- α-cristobalite SiO2(101) surface with 4.9 single silanol groups per nm², band of the O-H stretch of OH bonded to Hf and Ta (one mode per cell) at the reacting site after the step Ta-O-H* + HfCl4 → Ta-O-HfCl3* + HCl (earlier: TaCl5 binds at O-H and loses Cl as HCl, then H2O replaces the grafted group's Cl with OH, releasing HCl (four times)), 1.6 nm² cell: GGA-PBEsol (remark: the product may have lower forms) ⟨d⟩ of the stretching bonds 0.972 Å